Calculated properties

La2Ir4GaSn3 [P-4m2] / r²SCAN / mean interband ε2 from 800 to 2500 nm 32
Sc2CBi [R-3m] / r²SCAN / mean interband ε2 from 800 to 2500 nm 28
BaMg6Sn4 [P-6m2] / r²SCAN / mean interband ε2 from 800 to 2500 nm 24
Pt3GaSi2 [P21/m] / r²SCAN / mean interband ε2 from 800 to 2500 nm 37
Zr2InN [Cmcm] / r²SCAN / mean interband ε2 from 800 to 2500 nm 34
IrAl5 [I4/mcm] / r²SCAN / mean interband ε2 from 800 to 2500 nm 25
Y3Zr7Ir4 [C2/m] / r²SCAN / mean interband ε2 from 800 to 2500 nm 39
Ti2Ta2C3 [C2/m] / r²SCAN / mean interband ε2 from 800 to 2500 nm 37
Pd2Au8Sn [C2/m] / r²SCAN / mean interband ε2 from 800 to 2500 nm 33
NbNi2TeSe2 [P21/m] / r²SCAN+rVV10 / mean interband ε2 from 800 to 2500 nm 12
CuAg6Au5 [Immm] / r²SCAN / mean interband ε2 from 800 to 2500 nm 11
ErRu2Si2 [I4/mmm] / r²SCAN / mean interband ε2 from 800 to 2500 nm 23
Fe2Co [P-3m1] / r²SCAN / mean interband ε2 from 800 to 2500 nm 28
Pd8Ga2As [C2/m] / r²SCAN / mean interband ε2 from 800 to 2500 nm 39
AgAu2Zn [Immm] / r²SCAN / mean interband ε2 from 800 to 2500 nm 26
V4WRu [Cmmm] / r²SCAN / mean interband ε2 from 800 to 2500 nm 47
CaLa2HfP4 [P2/m] / r²SCAN / mean interband ε2 from 800 to 2500 nm 10
Nb2Te [P4/nmm] / r²SCAN+rVV10 / mean interband ε2 from 800 to 2500 nm 37
MnCo [Imma] / r²SCAN / mean interband ε2 from 800 to 2500 nm 24
TaNbMo6 [P4/mmm] / r²SCAN / mean interband ε2 from 800 to 2500 nm 40
LaPd2B2C [I4/mmm] / r²SCAN / mean interband ε2 from 800 to 2500 nm 12
Sc6Sb2TeSe3 [C2/m] / r²SCAN / mean interband ε2 from 800 to 2500 nm 14
SrCaIrZn [R3m] / r²SCAN+rVV10 / mean interband ε2 from 800 to 2500 nm 20
Ag9Au2Sb [P4/mmm] / r²SCAN / mean interband ε2 from 800 to 2500 nm 40